DFT results

* ScK<sub>2</sub>O<sub>6</sub>Cl in Fm-3m: SCAN+rVV10 ΔE<sub>f</sub> -1.25 eV per atom